Simulation summary

## periodic (111) heterostructure of alternating SrTiO₃ and SrHfO₃ perovskite layers, layers 1 and 1 cation planes thick, unstressed P21/c cell, pseudo-cubic axes ordered a ≤ b ≤ c, one domain at 0 K, strain held fixed
r2SCAN+rVV10 with PBEsol's Born charges and ε∞ results
remark: this method missed its lab check; omits the quantum motion that keeps real SrTiO3 non-polar
mean zero-frequency dielectric permittivity ε(0): 52.7
static dielectric constant perpendicular to the layers: 48.0
static relative permittivity along the a axis: 52.7
b-axis static dielectric constant: 52.7
static relative permittivity along the c axis: 52.7

## amorphous In-Ga mixed oxide with a molar In-to-Ga ratio of 1:1, O atom (bonded to 2 In and 1 Ga; 3.05 Å from the defect) at interstitial H (charge +1; as a hydroxyl; nearest metals Ga at 2.4 Å, Ga at 2.5 Å, In at 2.5 Å, In at 2.6 Å and Ga at 3.1 Å)
HSE06 on r2SCAN geometries results
remark: such values missed their lab check; a learned potential made the glass
¹⁷O quadrupolar coupling constant C_Q: 6.00 MHz

## isolated system of one neutral bromine atom and one neutral hafnium atom, lowest state found, referenced to the free atoms
scalar-relativistic r2SCAN results
remark: not checked against measurements
pair potential V(r) at r = 0.8 Å: 513.3 eV
pair potential V(r) at r = 0.9 Å: 317.9 eV
pair potential V(r) at r = 1 Å: 201.6 eV

## the sublimation Al2(C7H10F6NO2)2(Me)4(s) → Al2(C7H10F6NO2)2(Me)4(g) (C7H10F6NO2 has SMILES COCCNCC([O-])(C(F)(F)F)C(F)(F)F), molecular crystal, space group P21/c, 2 formula units per primitive cell, hypothetical packing copied from the In analogue
r2SCAN+rVV10//rev-vdW-DF2 results
remark: the same calculation in rev-vdW-DF2 missed its lab check on differences between like compounds
E_sub (no ZPE or thermal corrections): 171.0 kJ mol⁻¹
enthalpy of sublimation at 298 K: 166.3 kJ mol⁻¹

## near-interfacial V_O in an amorphous ZrO₂/SiO₂ bilayer, both layers amorphous, 1.2 Å into the amorphous ZrO2 from interface 1, total charge +1, reaction: H in the O vacancy → the vacancy + H on a nearby anion
HSE06 results
remark: one path at one site in one model; an end point may not be fully relaxed; the products have a lower arrangement; not checked against measurements
energy change of the reaction (products minus reactants): 2.37 eV

## Ru [P63/mmc], Sn on Ru's site
r2SCAN + defect scattering theory results
Tr(Δρ0)/(3c) (c → 0): 7.90 μΩ cm per at.%
specific residual resistivity along the a axis (dilute limit): 8.49 μΩ cm per at.%
Δρ0,c per at.% in the dilute limit: 6.71 μΩ cm per at.%

## amorphous InGaZnO4 of low density (5.53 g/cm³), Zn atom (bonded to 4 O; 3.87 Å from the defect) at an O vacancy holding two H (charge +2; as one H on metal and a hydroxyl; the missing O was bonded to 4 In; nearest metals In at 2.3 Å, In at 2.3 Å, In at 2.3 Å, In at 2.6 Å and Ga at 3.6 Å)
LAK on r2SCAN geometries results
remark: such values missed their lab check; a learned potential made the glass
QCC C_Q for Zn-67: -22.2 MHz

## amorphous In-Ga-Zn-O (In:Ga:Zn = 3:2:1), Ga atom (bonded to 4 O; 3.93 Å from the defect) (the higher in coupling of 2 such) at an O vacancy holding one H (charge +1; as H on metal; the missing O was bonded to 3 In and 1 Ga; nearest metals Ga at 2.1 Å, In at 2.2 Å, In at 2.3 Å, In at 2.6 Å and Zn at 3.6 Å)
LAK on r2SCAN geometries results
remark: such values missed their lab check; a learned potential made the glass
nuclear quadrupole coupling constant C_Q of ⁷¹Ga: 28.6 MHz